We ran r2SCAN+rVV10 on the (100) Ge₆MoVW surface in No. 42 (t_film = 7.0 Å) and found that its work function φ is 4.27 eV.

When a (110) surface slab of Fe₅O₈ (roughly 10 Å in thickness, outermost O sites occupied by S) is calculated with DFT-r2SCAN (remark: doubtful), the work function φ is 6.26 eV.

We ran r2SCAN+rVV10 on Si substituting for P in a sheet of P2WO8 (1 in 6) (remark: doubtful: the cell isn't fully relaxed) and found that its work function φ is 9.89 eV.

We ran DFT-HSE06 on the (11-20) AgCo₂Cu surface in No. 166 (t_film = 6.5 Å) and found that its work function φ is 4.09 eV.

When a (11-20) surface slab of C₄Ta₃Ti (approximately 8 Å thick, {110} in cubic notation, with vanadium replacing the outermost tantalum) is calculated with DFT-r2SCAN, the work function φ is 4.16 eV.

We ran DFT-r2SCAN on the (010) surface of MgCu2O3 in Pmmn (18.7 Å film) and found that its work function φ is 5.53 eV.

We ran DFT-r2SCAN on the (010) CoGe₄NiRu₂ surface in No. 8 (t_film = 5.6 Å) and found that its work function φ is 4.81 eV.

We ran DFT (LDA) on a (100) film of IrNi3B2 (about 11 Å thick ({111} on the underlying cubic axes), with Pd for the outermost Ir) and found that its work function φ is 4.83 eV.

We ran DFT-PBEsol on the (0001) MoPd₂ surface in No. 166 (t_film = 13.4 Å) and found that its work function φ is 4.33 eV.

When the (100) Ag₂AlGaY surface in No. 129 (t_film = 4.1 Å) is calculated with DFT-r2SCAN, the work function φ is 4.15 eV.

When the (11-20) surface of Hf3VAl2C2 in P3m1 (4.7 Å film) is calculated with DFT-PBEsol, the work function φ is 3.65 eV.

When the (110) Ba₂SnZn surface in No. 225 (t_film = 5.8 Å) is calculated with DFT-r2SCAN (remark: doubtful), the work function φ is 2.46 eV.

We ran DFT-r2SCAN on the (110) Ag₂InY₃ surface in No. 123 (t_film = 10.2 Å) and found that its work function φ is 3.51 eV.

When the (100) PdV₄ surface in No. 69 (t_film = 7.7 Å) is calculated with DFT-PBEsol, the work function φ is 4.00 eV.

We ran DFT-r2SCAN on the (010) Mo₃V₃W₂ surface in No. 71 (t_film = 10.9 Å) and found that its work function φ is 4.74 eV.

We ran optB88-vdW on the (100) surface of MgHfZn in P4/nmm (8.0 Å film) and found that its work function φ is 3.73 eV.